DFT results

Q: What does HSE06 give for the (11-20) surface of In4GaAsSb4 in R3m (4.5 Å film)?
A: The CBM depth below vacuum is 3.56 eV.

Q: What does HSEsol give for a (0001)-oriented surface of Bi$_{2}$Se$_{3}$ (bismuth(III) selenide) in R-3c (6.5 Å film)?
A: The CBM depth below vacuum is 3.85 eV.

Q: What does rMS-RPBEl give for a CrNaSe$_{2}$(11-20) slab in R3m (9.3 Å film)?
A: The CBM depth below vacuum is 3.93 eV.

Q: What does HSE12s+SOC give for a CaAl2Si2-type As$_{2}$BaMg$_{2}$(11-20) slab (11.2 Å film)?
A: The CBM depth below vacuum is 2.69 eV.

Task: estimate the HSE06 result for a (11-20) film of PbTe (about 11 Å thick).
Answer: CBM depth below vacuum 4.23 eV

Q: What does HSE06 give for a neutral missing tellurium atom (V$_\text{Te}$) (site 1 of 3) in a sheet of MoSeTe$_{3}$W (36-atom cell) (remark: doubtful)?
A: The CBM depth below vacuum is 4.03 eV.

Task: estimate the vdW-DF2 result for a rhombohedral barium bismuthate(11-20) slab (9.3 Å film).
Answer: CBM depth below vacuum 4.72 eV

Task: estimate the vdW-DF-C09 result for a 2D sheet of Hf$_{3}$S$_{2}$Se$_{6}$Ti in C2 (2 layers).
Answer: CBM depth below vacuum 5.49 eV

Q: What does HSE06 give for a CaMg$_{5}$Se$_{6}$(010) slab in C2/m (17.6 Å film)?
A: The CBM depth below vacuum is 3.72 eV.

Task: estimate the PBEsol result for the (110) surface of Sr2SnS3 in C2/c (10.8 Å film).
Answer: CBM depth below vacuum 2.02 eV

Q: What does r2SCAN+SOC give for an IrKSe$_{2}$(11-20) slab in R-3m (7.7 Å film)?
A: The CBM depth below vacuum is 3.09 eV.

Task: estimate the HSE06 result for the (110) surface of Cu2HfSe2Te in C2/m (3.8 Å film).
Answer: CBM depth below vacuum 4.20 eV

Task: estimate the r2SCAN+rVV10 result for the (11-20) surface of Ca2Cu2AsSb in P-6m2 (8.6 Å film).
Answer: CBM depth below vacuum 3.25 eV

Q: What does PBEsol give for a BrLiO$_{2}$Po(010) slab in P2$_{1}$/m (8.2 Å film)?
A: The CBM depth below vacuum is 3.61 eV.

Q: What does HISS+SOC give for an AgLaSe$_{3}$Sr(100) slab in P2$_{1}$/m (15.3 Å film)?
A: The CBM depth below vacuum is 3.60 eV.

Q: What does r2SCAN+D3(BJ) give for a 2D sheet of AgCF$_{3}$O$_{3}$S in R-3 (1 layer)?
A: The CBM depth below vacuum is 3.73 eV.

Task: estimate the HSE06 result for the (110) surface of CaSn2S3 in I4/mmm (8.6 Å film).
Answer: CBM depth below vacuum 2.97 eV

Task: estimate the HISS result for a 2D sheet of Se$_{8}$TiZr$_{3}$ in R-3m (2 layers) (remark: doubtful: this k-mesh is coarse for a metal).
Answer: CBM depth below vacuum 5.26 eV

Q: What does rVV10 give for a sheet of Bi2SbGaTe6 in Pm (1 layer)?
A: The CBM depth below vacuum is 5.07 eV.

Q: What does LDA give for the (11-20) surface of CdHg3ZnTe5 in R3m (6.8 Å film)?
A: The CBM depth below vacuum is 4.08 eV.

Q: What does r2SCAN give for a CuMgP(110) slab in F-43m (8.2 Å film)?
A: The CBM depth below vacuum is 2.78 eV.

Q: What does HSE06+D3 give for a 2D sheet of MoS$_{3}$SeW in Pmc2$_{1}$ (3 layers) (remark: doubtful)?
A: The CBM depth below vacuum is 4.72 eV.

Task: estimate the HSE06+D3 result for a sheet of RuSe2 in C2/m (1 layer).
Answer: CBM depth below vacuum 4.16 eV

Q: What does vdW-DF-cx give for a Pb$_{6}$STe$_{5}$(10-10) slab in P-3m1 (3.9 Å film)?
A: The CBM depth below vacuum is 4.17 eV.